r2SCAN+rVV10 predicts that the reaction Hf-O + H2 → Hf-H + H-O of one molecule with one Hf-O bond in a-Hf2Si2O5N2 (at one 2.11 Å bond picked as typical, with the attacked Hf bonded to 4 O and 2 N, and the leaving O to 1 Si and 2 Hf at angles of 97° and 100° to the bond, at the transition state) (remark: a learned potential made the glass; other bonds change too) has a net atomic charge on the attacked Hf (Bader) of 2.46 e, an AIM charge on the departing oxygen atom of -1.45 e, a partial charge (Bader) on the attacking H of the molecule of -0.50 e and a net Bader charge on the transferring H of 0.53 e.